Task: estimate the bond-order (force field) result for Cd6SeTe5 (Cm, #8).
Answer: volume 32.9 Å³ per atom

Q: What does SevenNet-0 (machine-learned potential) give for Na2O6SSi (R3, #146)?
A: The bulk modulus is 112 GPa.

Q: What does HSE06 hybrid DFT give for BaCuSe3Y (P2_1/m, #11)?
A: The theoretical band gap is 1.46 eV.

Task: estimate the HSE06+D3(BJ) result for Nb2PtS8Ti (P3m1, #156) (ε_biax = +2.4% in the (0001) plane, all other strains zero).
Answer: theoretical band gap 0.00 eV

Q: What does r2SCAN meta-GGA give for CoIr3Ta2 (R-3m, #166) (remark: doubtful: the cells may be in different spin or electronic states, so their differences needn't come from the stated change; without LO-TO splitting)?
A: The top optical phonon is 332 cm⁻¹.

Q: What does vdW-DF give for AgBaSn3 (I4mm, #107)?
A: The density of states within about 0.2 eV of the Fermi level is 0.361 states/eV per atom.

Task: estimate the HSE06 hybrid DFT result for MgCdS2 (R-3m).
Answer: energy of formation -0.89 eV per atom

Task: estimate the r2SCAN meta-GGA result for BaN2Sn (P4/nmm, #129) (at the lattice parameters of BaTiN2) (remark: without LO-TO splitting).
Answer: top optical phonon 718 cm⁻¹